Simulation summary

formula  space group  functional  calculated Eg (direct) [eV]
Hg₃STe₂  Cmc2₁  HISS  0.409